Calculated properties

formula & system & method & remark & result \\
\hline
the aqueous cleavage of the B-O bond of [BF3-OH]⁻ by HF with H3O⁺ & 3 further explicit waters, etchant at 1 mol/L, its parts already together, direct path with no adduct & LC-ωPBE-D3(BJ)/SMD//B3LYP-D4 & this method missed its lab check; the change with temperature is unreliable & base-10 logarithm of the per-bond Eyring rate in s⁻¹ at 80 °C and a pre-associated etchant concentration of 1 mol L⁻¹ -2.0 \\
reaction of HCl with the tin silicate model compound Sn(OH)$_{3}$-OSi(OH)$_{3}$ to break the Sn–O bond under aqueous conditions & 3 extra explicit H2O, [preassociated etchant] = 1 M, via initial coordination of the entering group to the metal & r2SCAN-D4/SMD//B3LYP-D4 & this method missed its lab check; the change with temperature is unreliable; the metal has fewer neighbors than in many solids, so may react far more easily than its film; the metal may hold too few waters; ωB97M-V's barriers on metals are below measured ones; forms with a further bridge, which can be much lower, were left out & base-10 logarithm of the per-bond Eyring rate in s⁻¹ at 80 °C and a pre-associated etchant concentration of 1 mol L⁻¹ 5.8 \\
aqueous cleavage of the Zn-O bond of Zn(OH)(H2O)2-OZn(OH)(H2O)2 (a cluster model of an oxide of In, Ga, Zn or Sn, such as IGZO or ITO) by H2O2 (keeping its O-O bond) & pathway with the entering group first bound to the metal, at 1 M etchant with 3 more explicit waters & LC-ωPBE-D3(BJ)/SMD//B3LYP-D4 & this method missed its lab check; the change with temperature is unreliable; the metal has fewer neighbors than in many solids, so may react far more easily than its film; the metal may hold too few waters; ωB97M-V's barriers on metals are below measured ones; forms with a further bridge, which can be much lower, were left out & log10 of the Eyring rate constant per bond (s⁻¹) at 80 °C and 1 M etchant 7.3 \\
HBr-mediated In–N bond scission in the InN model cluster In(OH)$_{2}$(H$_{2}$O)-NH$_{2}$ in water & 3 extra explicit H2O, [preassociated etchant] = 1 M, via initial coordination of the entering group to the metal & ωB97M-V/C-PCM//B3LYP-D4 & this method missed its lab check; the change with temperature is unreliable; the metal has fewer neighbors than in many solids, so may react far more easily than its film; the metal may hold too few waters; ωB97M-V's barriers on metals are below measured ones & base-10 logarithm of the per-bond Eyring rate in s⁻¹ at 80 °C and a pre-associated etchant concentration of 1 mol L⁻¹ 6.8 \\
aqueous reaction of HCl with Zr(OH)$_{3}$-NH$_{2}$ (a model cluster for the oxidised surface of zirconium nitride) that breaks the Zr–N bond & 3 extra explicit H2O, [preassociated etchant] = 1 M, via initial coordination of the entering group to the metal & PBE0-D3(BJ)/SMD//B3LYP-D4 & this method missed its lab check; the change with temperature is unreliable; the metal has fewer neighbors than in many solids, so may react far more easily than its film; the metal may hold too few waters; ωB97M-V's barriers on metals are below measured ones & base-10 logarithm of the per-bond Eyring rate in s⁻¹ at 80 °C and a pre-associated etchant concentration of 1 mol L⁻¹ 5.1 \\